Simulation summary

DFT-LDA run on wz-GaN with a cation-site B concentration of 4.17%, (0001) film at -3% biaxial strain, one quasi-random Ga46B2N48 cell, lowest unconstrained path found for polarization reversal in 48 formula units (remark: not checked against measurements) finished: polarization switching barrier = 131.7 meV per formula unit
LAK on r2SCAN geometries run on Nb-substituted InGaZnO4 (R3m, 11.1% of the In sublattice, 1.4×10²¹ cm⁻³), crystal with Ga and Zn in separate layers, periodic array of neutral dopants, at the undoped r2SCAN lattice, site symmetry m, no spin-orbit coupling (remark: not checked against measurements; another form is close in energy, and other methods may prefer it) finished: ΔEV on doping (host-core aligned) = 0.025 eV, retained spectral weight at the valence band maximum (VBM) = 99 %, niobium character of the valence band edge = 0.1 %, difference in valence band edge energy between spin channels (minority minus majority) = 0.001 eV, ΔE_CBM (doped minus undoped, host cores aligned) = 0.044 eV, spectral weight PKm(k) of the conduction band edge state = 82 %
transition-state theory on r2SCAN+rVV10 run on clean ruthenium (0001) surface, reaction Hf(MeCp)2Me(OMe) → C14H19HfO* + H* (by C-H scission; Hf(MeCp)2Me(OMe) = methoxo(methyl)bis(methylcyclopentadienyl)hafnium) at a full inhibitor layer of acetylacetone (enol) (bound by Hacac → C5H7O2* + ½ H2; 2.5 per nm²), less one molecule per cell,, 1.57 nm² cell, gas at 10 Pa (remark: not checked against measurements; with estimated vibrations) finished: activation energy of the reaction from the adsorbed state, from the local Arrhenius slope at 250 °C = 0.81 eV, log10(A / s⁻¹) for the reaction from the adsorbed state at 250 °C = 10.5, log k (base 10, k in s⁻¹) for the surface reaction from the adsorbed state at 250 °C = 2.7, log10(k_−1/s⁻¹) for the reverse step at 250 °C = 7.0, log10 of the reaction probability at 250 °C = -4.7
r2SCAN+rVV10 run on wurtzite Al0.67Sc0.33N with B on 16.7% of the cation sites, (0001) film at 0% biaxial strain, one quasi-random Al24Sc16B8N48 cell (remark: not checked against measurements) finished: basal-plane static dielectric constant at fixed strain = 11.19, low-frequency dielectric constant for E ∥ c, clamped cell = 16.51
r²SCAN run on F on O's site in amorphous In-Ga oxide (In:Ga = 1:2), charge +1, as a fluoride ion, with F bonded to Ga at 1.93 Å, In at 2.26 Å, In at 2.31 Å (remark: a learned potential made the glass) finished: highest local vibrational mode frequency of the defect (harmonic, frozen host) = 436 cm^-1, Bader partial charge on that fluorine = -0.80 e
r2SCAN+rVV10 with PBEsol's Born charges and ε∞ run on Al-doped rutile TiO2 with 2 Al replacing Ti and 1 O vacancy per 16 formula units, lowest arrangement found, stress-free, space group Fmm2, the ideal rutile cell's axes a ≤ b, single domain at 0 K and fixed strain (remark: this method missed its lab check; a very soft mode makes the permittivity uncertain along one axis; functionals disagree over twofold along one direction; functionals disagree on whether it's polar; the cell is polar, so this may be a frozen ferroelectric's response; undoped rutile TiO2 comes out much too soft) finished: smallest principal component of the static permittivity tensor = 63.1, principal static dielectric constant ε2 (ε1 ≤ ε2 ≤ ε3) = 130, static relative permittivity εr (maximum principal value) = 950
r2SCAN+rVV10 run on 3-atom ruthenium nucleus on the surface of monolayer MoSe2, lowest form found, unreacted with the surface (remark: this method missed its lab check) finished: energy released per atom when isolated adatoms aggregate into the cluster (positive if exothermic) = 0.77 eV, energy per atom above the bulk-metal reference = 3.44 eV, cohesive energy per atom of the adsorbed cluster, including its bonding to the surface, vs. free atoms (positive = bound) = 3.23 eV
PBEsol (partly with r2SCAN force constants) + T-matrix and Boltzmann transport run on zinc-blende GeSi [F-43m], Be on Ge's site, ordered model, charge -2, no free-carrier scattering, 1e20 defects/cm³ (remark: the same calculation in r2SCAN missed its lab check on dopants that give free carriers; from a small supercell, whose images affect the defect strongly; the real, disordered material conducts heat much less well) finished: mean phonon-defect scattering rate at 0.5 THz (mass perturbation only) = 0.0089 ns⁻¹, mean phonon-defect scattering rate at 1 THz (mass perturbation only) = 0.14 ns⁻¹, mean phonon-defect scattering rate at 1.5 THz (mass perturbation only) = 0.72 ns⁻¹, mean phonon-defect scattering rate at 2 THz (mass perturbation only) = 2.7 ns⁻¹, mean phonon-defect scattering rate at 3 THz (mass perturbation only) = 26 ns⁻¹, mean phonon-defect scattering rate at 4 THz (mass perturbation only) = 62 ns⁻¹
r²SCAN run on cubic ZnSe [F-43m], Shockley partial of 90° character, Burgers vector 1/6⟨112⟩, line along ⟨110⟩, glide plane (111), lowest core structure found, dipole array with cores 19 Å apart (remark: not checked against measurements) finished: smallest Zn-Se bond distance at the Se core of the dislocation = 2.36 angstrom, largest Zn–Se bond distance at the Se core = 2.59 angstrom
HSE06 ΔSCF on r2SCAN+rVV10 geometries run on hydroxylated rutile SnO2(110), with 4.7 terminal OH and 4.7 bridging OH per nm², surface O atom (bonded to H and Sn, and to Hf of the adsorbate; 0.1 Å above the adsorbate-free surface's top heavy atom) beside the adsorbed product of the step O-H* + HfCl4 → O-HfCl3* + HCl, coverage 0.78 per nm² (remark: its lab check passed, but had no case like this; the product may have lower forms) finished: O 1s XPS binding energy referred to the vacuum level of the surface before adsorption and calibrated to a single measured peak = 537.43 eV, O 1s core-level shift with respect to the substrate line = 1.40 eV
DD-PBE0 on HSE06 geometries run on monoclinic HfO2 [P21/c], N_O-N_O associate, charge +2, spin 1, on the O site with 3 Hf at a mean 2.08 Å and the O site with 3 Hf at a mean 2.08 Å, about C1 symmetry, nucleus: O with 3 Hf at 2.06 to 2.11 Å, 2.66 Å from the atom with the most spin, mean of 2 alike finished: Fermi contact hyperfine coupling a_iso of ¹⁷O = -4.22 MHz, ¹⁷O anisotropic HFCC A_aniso (A∥ = A_iso + 2A_aniso) = -2.19 MHz, electric quadrupole interaction constant eQV_zz/h of O-17 = -0.87 MHz, net spin within the atom's Voronoi cell = 0.024 electrons
PBEsol on rescaled r2SCAN geometries run on hexagonal Os [P63/mmc], isolated 1.78 nm thick (11-20) slab, 13 atomic layers (remark: the relaxation wasn't fully converged; functionals differ widely on its moments) finished: largest local magnetic moment on any atom = 0.00 Bohr magnetons
r2SCAN+rVV10 run on polar orthorhombic (Pca21) ZrO2 with Ba on 3.12% of the cation sites and compensating vacancies on 1.56% of the O sites, (001) film at -3% biaxial strain, one quasi-random Zr31BaO63 cell, uniform polarization reversal with oxygen crossing the cation planes, through Pbcm (remark: not checked against measurements) finished: polarization switching barrier = 92.9 meV per formula unit, energy of the switched state relative to the initial state, with the dopant sites unchanged = -0.1 meV per formula unit, half of the polarisation reversal 2P_s along the c-axis = 59.7 μC/cm2
rev-vdW-DF2//r2SCAN+rVV10 run on AlMe adsorbed on hydroxylated α-Al2O3(0001), with 15.3 bridging OH per nm², coverage 0.73 per nm², reacted: AlCH4 (with H from the surface, on O) (remark: not checked against measurements; other products may be lower) finished: adsorption energy of the reacted state relative to the gas-phase molecule (negative if exothermic) = -3.61 eV
RPBE//rev-vdW-DF2 run on SiH3 overlayer on Ti5Si3(0001) with both Si and Ti exposed, 1.44 nm² cell (remark: not checked against measurements; the surface itself rearranges; its magnetic state may differ from rev-vdW-DF2's) finished: average formation energy per adsorbate at a coverage of 6.9 nm⁻², relative to gas-phase SiH4 and H2 = -0.18 eV, average formation energy per adsorbate at a coverage of 8.3 nm⁻², relative to gas-phase SiH4 and H2 = 0.11 eV
HSE06 on r2SCAN geometries run on amorphous InGaZnO4 (cooled at 270 K/ps), O atom (bonded to 3 In and 1 Ga; 3.91 Å from the defect) at interstitial H (charge +1; as a hydroxyl; nearest metals In at 2.6 Å, In at 2.7 Å, In at 2.8 Å, Ga at 2.8 Å and Zn at 2.9 Å) (remark: such values missed their lab check; a learned potential made the glass; includes a lasting rearrangement of the glass) finished: C_Q(¹⁷O) = -1.84 MHz
r2SCAN ΔSCF on r2SCAN+rVV10 geometries run on dried a-SiO2 slab with a free OH coverage of 1.4 nm⁻² and strained Si exposed at the surface, C atom (bonded to 3 H and N; one of 2 alike) of intact adsorbed 1,3-dimethylimidazol-2-ylidene, coverage 0.69 per nm² (remark: not checked against measurements; one small patch, and a learned potential made the glass; the surface is metastable, as it has a lower form) finished: core-level C 1s binding-energy shift (relative to C bonded to 3 H and N in gaseous IMe) = 0.56 eV, initial-state part of the C 1s shift (relative to C bonded to 3 H and N in gaseous IMe) = 1.32 eV, final-state (screening) part of the C 1s shift (relative to C bonded to 3 H and N in gaseous IMe) = -0.76 eV
r²SCAN run on amorphous In-Ga-Zn-O (In:Ga:Zn = 4:2:3) (remark: a learned potential made the glass) finished: average In–O bond distance = 2.174 angstrom, average Ga–O bond distance = 1.888 angstrom, average Zn–O bond distance = 2.007 angstrom, mean first-shell coordination number of In = 5.42, mean first-shell coordination number of Ga = 4.31, mean first-shell coordination number of Zn = 4.18
HSE06+D3(BJ)//r2SCAN+rVV10 run on a single Co adatom on bare MgO(100), unreacted with the surface (remark: the same calculation in r2SCAN+rVV10 missed its lab check) finished: binding energy relative to the free atom (positive = bound) = 1.25 eV
scalar-relativistic PBE0 run on Mg–In pair (neutral atoms, isolated), lowest electronic state found, relative to the separate atoms (remark: not checked against measurements) finished: interaction energy ΔE_int at 0.5 Å = 1125.3 eV, interaction energy ΔE_int at 0.6 Å = 644.4 eV, interaction energy ΔE_int at 0.7 Å = 396.5 eV, interaction energy ΔE_int at 0.8 Å = 256.5 eV, interaction energy ΔE_int at 0.9 Å = 164.0 eV, interaction energy ΔE_int at 1 Å = 103.5 eV
RPBE//r2SCAN+rVV10 run on hydroxylated TiO2(001) (anatase), 4.7 terminal OH nm⁻², etch step *Ti + *OH + HF(g) + H2O(g) → *Ti-F + H2O(g) + H2O(g) (HF turning OH into H2O, with H2O as the proton's relay), 1.28 nm² cell (remark: not checked against measurements; other bonds change too) finished: energy of reaction between the separated reactants and the separated products = -0.52 eV, ΔE_rxn (separated reactants → adsorbed products, before desorption) = -0.38 eV, desorption energy of the two gaseous products together = -0.14 eV
RPBE//rev-vdW-DF2 run on N(CH3)2* adlayer on hexagonal MoSi2(10-11) (Si termination), 1.07 nm² cell (remark: not checked against measurements; the surface itself rearranges) finished: average formation energy per adsorbate at a coverage of 3.7 nm⁻², relative to gas-phase CH4, NH3 and H2 = 2.37 eV, average formation energy per adsorbate at a coverage of 4.7 nm⁻², relative to gas-phase CH4, NH3 and H2 = 2.49 eV, average formation energy per adsorbate at a coverage of 5.6 nm⁻², relative to gas-phase CH4, NH3 and H2 = 2.81 eV, average formation energy per adsorbate at a coverage of 6.6 nm⁻², relative to gas-phase CH4, NH3 and H2 = 3.33 eV
rev-vdW-DF2 run on NH2N on the (211) surface of rhodium finished: q_Bader(ads) = -0.19 e, adsorption-induced work function change at a coverage of one adsorbate per 1.07 nm² = -0.46 eV, highest harmonic vibrational frequency of the adsorbate = 3450 cm^-1
HSE06//r2SCAN+rVV10 run on rearranged form of bare β-Si3N4(0001), after replacing 2.7 N per nm² by 3 Cl each, reaction N(surface) + 3 HCl(g) → 3 Cl(surface) + NH3(g), 1.50 nm² cell (remark: not checked against measurements; a rebuilt layer, which a real surface needn't reach; its edge-sharing tetrahedra may be unusually reactive) finished: mean energy change of the reaction on going from zero to this coverage = -4.95 eV, average ΔE of reaction over the coverage range from 2.0 per nm² to the present coverage = 1.79 eV